{"formula": "amorphous Ga2O3 (a-Ga2O3)", "case": "Ga atom (neighbours O at 1.86, 1.90 and 1.92 Å; H at 1.58 Å; nearest metal Ga at 3.02 Å; 1.58 Å from the defect) at an O vacancy holding one H (charge 0; as H on metal; the missing O was bonded to 3 Ga; nearest metals Ga at 1.9 Å, Ga at 2.0 Å, Ga at 2.4 Å, Ga at 3.4 Å and Ga at 3.6 Å)", "xc": "HSE06 on r²SCAN geometries", "remark": "not checked against measurements; a learned potential made the glass; it may ionize in a larger cell; this method's Ga and In couplings were 30 to 70% too small in two measured radicals; the isotropic part lacks core polarization; this form is never the stable one in HSE06", "⁶⁹Ga isotropic hyperfine coupling constant [MHz]": 1187, "smallest-magnitude principal component of the ⁶⁹Ga HFC tensor [MHz]": 1167, "⁶⁹Ga hyperfine coupling A_yy (intermediate-magnitude principal value) [MHz]": 1168, "⁶⁹Ga hyperfine tensor eigenvalue of greatest magnitude [MHz]": 1227}
{"formula": "amorphous InGaZnO4 (a-InGaZnO4)", "case": "Ga atom (neighbours O at 1.83, 1.86, 1.88 and 1.89 Å; nearest metal Ga at 3.10 Å; 2.83 Å from the defect) at interstitial H (charge 0; as H on metal; nearest metals Zn at 1.8 Å, Ga at 2.5 Å, Ga at 2.6 Å, Ga at 2.8 Å and Zn at 2.9 Å)", "xc": "HSE06 on r²SCAN geometries", "remark": "a learned potential made the glass; the structure isn't a minimum in HSE06; this method's Ga and In couplings were 30 to 70% too small in two measured radicals; the isotropic part lacks core polarization; this form is never the stable one in HSE06", "⁶⁹Ga isotropic hyperfine coupling constant [MHz]": -21.6, "smallest-magnitude principal component of the ⁶⁹Ga HFC tensor [MHz]": -21.1, "⁶⁹Ga hyperfine coupling A_yy (intermediate-magnitude principal value) [MHz]": -21.2, "⁶⁹Ga hyperfine tensor eigenvalue of greatest magnitude [MHz]": -22.6}